First-principles data

Ga2In2Ba [I4/mmm], wavelength: 300, thickness: 10; PBEsol, from the optical spectrum; free-carrier plasma energy: 4.01 eV
Ba2H3I [P-3m1]; r2SCAN+rVV10; ε(0): 10
NaAlP2O7 [P21/c]; r2SCAN+rVV10 (remark: without LO-TO splitting); highest-frequency Γ mode without LO–TO splitting: 1298 1/cm
BaIBr2 [P-1]; r2SCAN+rVV10; cell volume per atom: 41 Å³/atom
Rb2BrCl5 [R-3m]; r2SCAN+rVV10; net spin moment: 0.0 μB/atom
Cu2BiI2 [P-3m1]; r2SCAN+rVV10; calculated density: 6.74 g/cc; cohesive energy of the solid: 2.86 eV/atom
Mg4ScPS4 [Cm]; HSE06; cell volume per atom: 18 Å³/atom
Cu3Zr5Te12 [P-3m1]; r2SCAN; calculated density: 6.03 g/cc; E_hull (compound itself excluded from the hull): 24 meV/atom; cohesive energy of the solid: 4.18 eV/atom; DOS at the Fermi level: 0.24 per eV per atom